## S3SnZn (P3m1), relaxed from P3m1
PET-OMat-S+D3(BJ) (machine-learned potential) results
B0: 24 GPa

## AlCu2InO4 (C2/m)
SevenNet-0 (machine-learned potential) results
B0: 140 GPa

## L21 MnRh2Sn
MACE-MPA-0 (machine-learned potential) results
B0: 184 GPa

## Cs2S6TaV (Fm-3m)
PET-OMAD-S (machine-learned potential) results
B0: 83 GPa

## Zn4SnSiO8 (F-43m)
SevenNet-0+D3(BJ) (machine-learned potential) results
B0: 167 GPa

## germanium-I, under 3 GPa
GGA-PBE results
B0: 72 GPa
experiment: Ge (4-coordinated, Fd-3m) at ambient pressure: bulk modulus = 75 GPa

## As3GaIn2 (P3m1)
PET-OMat-S (machine-learned potential) results
B0: 51 GPa

## Br3Cs2I3Sn2 (Pmmm)
MACE-MPA-0+D3(BJ) (machine-learned potential) results
B0: 20 GPa

## Co7Ru (P4/mmm)
SevenNet-l3i5 (machine-learned potential) results
B0: 160 GPa

## ZnO (P42/mnm)
r2SCAN+rVV10 results
B0: 140 GPa
experiment: ZnO (wurtzite, P63mc): bulk modulus = 139 GPa

## germanium diselenide (I-42d)
GGA-PBE results
B0: 15 GPa

## BiKTe2 (R-3m), constrained to the TlBiTe2 lattice
PW91 results
B0: 32 GPa